According to r²SCAN+rVV10, LaY$_2$RhPd$_2$Al$_3$ [No. 38] has a D(E) averaged from about 0.2 eV below to about 0.2 eV above E$_F$ of 0.661 states/eV per atom.
At the PBEsol+SOC level, cubic LaCuO$_3$ shows a D(E) averaged from about 0.2 eV below to about 0.2 eV above E$_F$ of 0.229 states/eV per atom.
At the DFT-HSE06 level, BaRh$_3$Sn$_2$ [No. 191] (biaxial ε$_∥$ = -1%, (11$\bar{2}$0) plane) shows a D(E) averaged from about 0.2 eV below to about 0.2 eV above E$_F$ of 0.239 states/eV per atom and a mean in-plane stress σ$_∥$ (positive = tensile) of -2.583 GPa.
At the DFT (LDA) level, VFe$_2$Al [No. 225] (biaxial ε$_∥$ = -0.5%, (001) plane) shows a D(E) averaged from about 0.2 eV below to about 0.2 eV above E$_F$ of 0.117 states/eV per atom, a total energy per atom referenced to zero strain of 0.902 meV/atom and a mean in-plane stress σ$_∥$ (positive = tensile) of -2.674 GPa.
At the DFT-r2SCAN level, Sb$_3$Al$_2$P$_4$As [No. 160] shows a D(E) averaged from about 0.2 eV below to about 0.2 eV above E$_F$ of 0.084 states/eV per atom.
According to HSE12s, BaZnInGa$_2$ [No. 44] has a D(E) averaged from about 0.2 eV below to about 0.2 eV above E$_F$ of 0.305 states/eV per atom.
At the DFT-HSE06 level, ZrTi$_2$MoZn$_2$ [No. 65] (ε_[001] = -1.5%, uniaxial) shows a D(E) averaged from about 0.2 eV below to about 0.2 eV above E$_F$ of 0.655 states/eV per atom, a total energy per atom referenced to zero strain of 1.347 meV/atom and a uniaxial normal stress (compression negative) of -1.958 GPa.
According to SOGGA, CuAl2-type Ta$_2$Ni has a D(E) averaged from about 0.2 eV below to about 0.2 eV above E$_F$ of 0.970 states/eV per atom.
At the DFT-HSE06 level, Ba$_4$Mg$_3$Zn [No. 123] shows a D(E) averaged from about 0.2 eV below to about 0.2 eV above E$_F$ of 0.787 states/eV per atom, a modulus of rigidity (Hill average) of 12.79 GPa, an isotropic Young's modulus in the Voigt–Reuss–Hill (VRH) scheme of 30.65 GPa, a single-crystal elastic constant C11 of 28.25 GPa, a single-crystal elastic constant C12 of 9.96 GPa and a single-crystal elastic constant C13 of 11.96 GPa.
According to DFT-HSE06, Ti$_3$MoRu$_2$ [No. 123] has a D(E) averaged from about 0.2 eV below to about 0.2 eV above E$_F$ of 0.475 states/eV per atom.
At the DFT (LDA) level, Ta2Co3NiSi4 [P-4m2] (on the lattice of Hf2Co3NiSi4) shows a D(E) averaged from about 0.2 eV below to about 0.2 eV above E$_F$ of 0.644 states/eV per atom, a spin polarization near the Fermi level of -3.64 %, a maximum atom-resolved spin moment of 0.365 Bohr magnetons, an E$_{MAE}$ (easy axis > 0) of 0.017 meV/atom, a uniaxial magnetocrystalline anisotropy constant K$_u$ (positive for easy axis) of 0.212 MJ/m³ and an orbital moment m$_{orb}$ of the most strongly magnetic element of 0.013 Bohr magnetons.
According to AM05+SOC, TiRu$_2$Ga [No. 225] (fixed TiCo$_2$Ga cell) has a D(E) averaged from about 0.2 eV below to about 0.2 eV above E$_F$ of 0.800 states/eV per atom.